{"compound": "Mg_Al at the 180° (21-30) domain wall in wurtzite AlN", "system": "kinked IDB*, kink spacing 2½ cells, migrating by kink motion, charge state -1, one defect per 123 Å² of wall", "method": "r²SCAN+rVV10", "min. Mg bond length (most stable DW site) [Å]": 2.00, "net atomic charge of Mg from Bader analysis, most stable site at the DW [e]": 1.69, "min. Mg bond length (preferred domain) [Å]": 2.02, "Bader charge on Mg in the energetically favored domain [e]": 1.69}